Simulation summary

Formula; Space group; Case; Theory; Remark; Ordinary weak-field Hall coefficient at 295 K (negative if electron-like) (field along a) [×10⁻¹⁰ m³/C]; Ordinary weak-field Hall coefficient at 295 K (negative if electron-like) (field along b) [×10⁻¹⁰ m³/C]; Ordinary weak-field Hall coefficient at 295 K (negative if electron-like) (field along c) [×10⁻¹⁰ m³/C]; Ordinary weak-field Hall coefficient at 295 K (negative if electron-like) (averaged over directions) [×10⁻¹⁰ m³/C]
orthorhombic Al2Ca3Si2; Immm; relaxed using the r2SCAN functional, a the shortest axis and c the longest; r2SCAN + Boltzmann transport with a constant mean free path; "this method missed its lab check; a component's sign depends on the scattering that is assumed; so anisotropic that a polycrystal's value can lie far from the mean"; 2.16; 0.310; 4.36; 2.28